First-principles data

Within r²SCAN+rVV10, the reaction Si-O + HBr → Si-Br + H-O of one molecule with one Si-O bond in organosilicate glass (SiCOH) with CH3/Si = 1 (Si22C22O33H66 model) (at the saddle point for cleaving one typical 1.63 Å bond of a 148° Si–O–Si bridge, attacked Si center with 3 O and 1 C ligands, leaving O linked to 2 Si) (remark: the glass is a bond-switching model) is found to have a Si–O distance (attacked atom to leaving atom) of 2.10 Å, a separation between the Si under attack and the incoming molecule's Br of 2.48 Å, a separation between the incoming molecule's Br and the transferred H of 2.45 Å and an O(leaving)–H(transferred) distance of 0.98 Å.
Within scalar-relativistic MP2, the N + Ca system (two neutral atoms in free space) (most stable electronic state found, E = 0 for the dissociated atoms) (remark: not checked against measurements) is found to have an energy relative to the separated atoms at R = 1 Å of 23.53 eV, an energy relative to the separated atoms at R = 1.1 Å of 14.04 eV, an energy relative to the separated atoms at R = 1.2 Å of 8.502 eV, an energy relative to the separated atoms at R = 1.3 Å of 5.069 eV, an energy relative to the separated atoms at R = 1.4 Å of 2.772 eV and an energy relative to the separated atoms at R = 1.5 Å of 1.180 eV.